Simulation summary

crystal; space group; functional; result; experiment
Al2AmCmO6; Imm2; r²SCAN; "hole effective mass along the c axis 1.5 mₑ; effective hole mass parallel to b 3.6 mₑ; hole effective mass along a 5.5 mₑ"; -
Cl7In2Mg2Rb; C2/m, no. 12; r2SCAN+rVV10; "effective hole mass parallel to b 1.0 mₑ; hole effective mass along a 1.5 mₑ"; -
ordered Ba0.75Ca0.25S; P4/mmm, no. 123; r2SCAN+rVV10; "ab-plane hole mass 1.0 mₑ; hole effective mass along the c axis 0.75 mₑ"; -
zircon-type erbium vanadate; -; r²SCAN; "ab-plane hole mass 3.5 mₑ; hole effective mass along the c axis 6.8 mₑ"; -
SrAl2O(BO3)2; R-3c; r²SCAN; "ab-plane hole mass 16 mₑ; hole effective mass along the c axis 7.4 mₑ"; -
Fe7O12Zn2; I41/amd, no. 141; r2SCAN+U; ab-plane hole mass 4.1 mₑ; -
In2K2O6Ru; C2/m, no. 12; r²SCAN; "hole effective mass along a 0.88 mₑ; effective hole mass parallel to b 1.6 mₑ"; -
lithium hexatitanate; C2/m, no. 12; r²SCAN; "effective hole mass parallel to b 7.5 mₑ; hole effective mass m_h* at 3° from [001] 9.4 mₑ; hole effective mass at 3 degrees from the direction perpendicular to the bc plane 39 mₑ"; -
lanthanum orthotantalate; Pbca, no. 61; r²SCAN; "hole effective mass along a 1.2 mₑ; effective hole mass parallel to b 2.1 mₑ; hole effective mass along the c axis 3.3 mₑ"; -
K2SnI2Cl2; C2/m; r2SCAN+rVV10; "hole effective mass m_h* at 5° from [001] 0.64 mₑ; effective hole mass parallel to b 0.90 mₑ; hole effective mass at 5 degrees from the direction perpendicular to the bc plane 4.8 mₑ"; -
PSScSe3; P-1, no. 2; r2SCAN+rVV10; "effective mass of holes at 15° to the ac-plane normal 0.53 mₑ; hole effective mass m_h* at 24° from [001] 2.6 mₑ; m_h at 18° to [100] 5.0 mₑ"; -
Au3O2Rb7; I4/mmm, no. 139; r²SCAN; ab-plane hole mass 1.1 mₑ; -
Cs6S4Zn; P63mc, no. 186; r2SCAN+rVV10; "ab-plane hole mass 3.3 mₑ; hole effective mass along the c axis 2.6 mₑ"; -
Na2PuF8; I4/mmm; r²SCAN; "ab-plane hole mass 22 mₑ; hole effective mass along the c axis 32 mₑ"; -
21H-carborundum; -; r²SCAN; "ab-plane hole mass 1.2 mₑ; hole effective mass along the c axis 11 mₑ"; "SiC (4H, P63mc): hole mass = 0.66 m_e (in the basal plane, uppermost valence band, optically detected cyclotron resonance); SiC (6H, P63mc): hole mass = 1.85 m_e (along c, 298 K)"
PbCdMn2F8; Cmmm; r2SCAN+U; "hole effective mass along a 2.1 mₑ; effective hole mass parallel to b 38 mₑ"; -
Hf3La4O12; P-1, no. 2; r²SCAN; "effective hole mass 9° away from the [1−10] direction 1.8 mₑ; effective hole mass 8° away from the [110] direction 29 mₑ"; -
OsRuTe4; P2/m, no. 10; r²SCAN; "m_h at 22° to [100] 0.34 mₑ; effective hole mass parallel to b 0.46 mₑ; effective hole mass 18° away from the [10−1] direction 0.77 mₑ"; -
Pb2S6SrU; R3, no. 146; r2SCAN+rVV10; "ab-plane hole mass 2.5 mₑ; hole effective mass along the c axis 11 mₑ"; -
O6Se2Ti; P21/c, no. 14; r²SCAN; "m_h at 13° to [100] 2.7 mₑ; effective hole mass parallel to b 4.5 mₑ; effective hole mass along a direction tilted 13° from the normal to the a–b plane 6.1 mₑ"; -
As3GaMg3; Pnma, no. 62; r²SCAN; "effective hole mass parallel to b 0.18 mₑ; hole effective mass along the c axis 1.5 mₑ; hole effective mass along a 3.1 mₑ"; -
PbPu(BO3)2; R-3; r²SCAN; "ab-plane hole mass 6.0 mₑ; hole effective mass along the c axis 10 mₑ"; -
HfMn2O9Sr3; P-3m1, no. 164; r2SCAN+U; "ab-plane hole mass 2.1 mₑ; hole effective mass along the c axis 2.2 mₑ"; -
Rb2Ba3US6; C2/m; r2SCAN+rVV10; hole effective mass along the c axis 7.0 mₑ; -